Calculated properties

Ir-Ru-Ni compound Ir4Ru5Ni in P4/mmm, #123 by r2SCAN → calculated band gap 0.00 eV